When RbMnP (P4/nmm) is calculated with HSEsol, the electronic DOS in a window of about ±0.4 eV centered on the Fermi energy is 0.429 states/eV per atom and the spin polarisation in the vicinity of the Fermi level is 20.72 %. When orthorhombic Pd4NiCuSn2 (Pmmm, no. 47) is calculated with r2SCAN, the electronic DOS in a window of about ±0.4 eV centered on the Fermi energy is 0.384 states/eV per atom. We ran HSE06 on a neutral N vacancy (next to 6 V) in Zr4V2C3N3 (P3m1) (36-atom cell) and found that its electronic DOS in a window of about ±0.4 eV centered on the Fermi energy is 0.217 states/eV per atom, its spin polarisation in the vicinity of the Fermi level is 13.12 %, its total spin moment per cell is 4.673 Bohr magnetons and its largest local spin magnetic moment μ_spin is 1.735 Bohr magnetons. We ran HSE06 on O substituting for N (next to 2 Hf, 1 Nb and 3 Zr) in HfZr2NbN4 (P2/m) (1 in 16) and found that its electronic DOS in a window of about ±0.4 eV centered on the Fermi energy is 0.288 states/eV per atom.